DFT results

Q: What does HISS give for rhombohedral Co3Mn in R-3m (in the unit cell of RuCo3)?
A: The calculated band-gap energy is 0.00 eV.

Q: What does HSE06 give for monoclinic Si in C2/m (-1% axial strain in the [100] direction)?
A: The calculated band-gap energy is 0.77 eV.
Experimentally, unstrained Si (Fd-3m) has a band gap of 1.09 eV (pure).

Task: estimate the MACE-MPA-0 (machine-learned potential) result for trigonal Sn2Rb2PSb in P3m1.
Answer: lowest zone-centre optic mode frequency (negative when imaginary) 33.74 cm^-1

Task: estimate the PBEsol result for tetragonal Ta2BaO6 in P4/mmm.
Answer: ΔH_f -3.04 eV atom⁻¹

Q: What does SOGGA give for tetragonal Mn3VNb2 in P4/mmm ((110) biaxial strain, ε_∥ = +3%, ε_⊥ = 0)?
A: The calculated band-gap energy is 0.00 eV.

Q: What does r²SCAN give for Sr2AgGa in P4/mmm?
A: The polarization-averaged intraband plasma energy is 4.416 eV, the intraband plasma energy for polarisation parallel to the basal plane is 4.637 eV, the intraband plasma frequency ω_p (E ∥ c) is 3.937 eV, the direction-averaged ρλ is 14.79 10⁻¹⁶ Ω m², the ρ_0λ within the basal plane is 14.77 10⁻¹⁶ Ω m² and the product of resistivity and electron mean free path along the c direction is 14.82 10⁻¹⁶ Ω m².

Task: estimate the r²SCAN result for rock-salt CdS in Fm-3m (ε_biax = +1% in the (111) plane).
Answer: strain energy per atom 1.434 meV per atom and mean in-plane normal stress in the tension-positive convention 1.352 GPa

Q: What does PET-OMat-S (machine-learned potential) give for orthorhombic NiV2 in Fmmm ((010) biaxial strain, ε_∥ = +2%, ε_⊥ = 0) (remark: without LO-TO splitting)?
A: The highest-frequency Γ mode without LO–TO splitting is 255 cm^-1.